When I1 In1 O1 (No. 29) is calculated with HSE06 with spin-orbit coupling, the calculated E<sub>gap</sub> is 1.5 eV.
When CsCd4Sb3 (P4/mmm) is calculated with DFT-r2SCAN, the net spin moment is 0.0 μB per atom.
When Br7 Nb3 Se5 (No. 11) is calculated with r²SCAN+rVV10, the mean atomic volume is 27 Å^3/atom.
When LiNb2Se4 (Pnnm) is calculated with r²SCAN with the coupling to phonons, the r2SCAN Sommerfeld coefficient is 15.95 mJ/(mol K²).